* Pd3 Pt1 S4 (#69): r2SCAN meta-GGA ΘD (elastic) 236.2 K
* Pd1 S3 Se3 Ta2, 2D slab: DFT (PBEsol) (remark: doubtful: it includes the strain energy of another functional's geometry) heat of formation -0.8 eV atom⁻¹
* Sn4GeSeTe4 (R3m), (11-20) surface, 8.7 Å film: WC (remark: doubtful: it includes the strain energy of another functional's geometry) γ_surf 0.4 J/m2
* Cr1 Si4 W1(100) (#12), slab thickness = 3.8 Å: rev-vdW-DF2 (remark: doubtful) electronic DOS in a window of about ±0.2 eV centered on the Fermi energy 1.340 states/eV per atom
* graphite (C) (#194), H_i (q = 0) center, 36 atoms per supercell, pure elements as reference: DFT-LDA (remark: doubtful: it includes the strain energy of another functional's geometry) E_form 1.2 eV
* C3 Si2 Ti1 (#186), N_C center (next to 4 Si), 16.7% N substitution: WC (remark: doubtful: the cell isn't fully relaxed) cell spin magnetic moment 0.284 μB, largest atomic spin magnetic moment 0.146 μB
* Al2 O3(11-20) (#160), slab thickness = 7.5 Å: HSE06@PBE ionisation energy 8.0 eV
* NiAs-type SnCu (#194), V_Sn (q = 0) center, Cu-rich case, periodic cell with 32 atoms: DFT-LDA E_form 1.8 eV